Q: What does transition-state theory on RPBE with r²SCAN+rVV10's prefactor give for a single Al adatom at a close-packed step of Cu(100) (remark: the same calculation in r2SCAN+rVV10 missed its lab check on barriers)?
A: The rate per path of descending the step by a hop (25 °C) is 37 s⁻¹, the rate per path of descending the step by a hop (100 °C) is 6800 s⁻¹, the rate per path of descending the step by a hop (250 °C) is 2.6e+06 s⁻¹ and the rate per path of descending the step by a hop (400 °C) is 7.1e+07 s⁻¹.

Q: What does transition-state theory on PBEsol give for one W adatom at the A step of Ru(0001), the step with a square microfacet (remark: the same calculation in r2SCAN+rVV10 missed its lab check on barriers; the adatom is metastable, as it's lower once it enters or rearranges the surface)?
A: The rate per path of descending the step by a hop (25 °C) is 5.3e-12 s⁻¹, the rate per path of descending the step by a hop (100 °C) is 3e-07 s⁻¹, the rate per path of descending the step by a hop (250 °C) is 0.081 s⁻¹ and the rate per path of descending the step by a hop (400 °C) is 82 s⁻¹.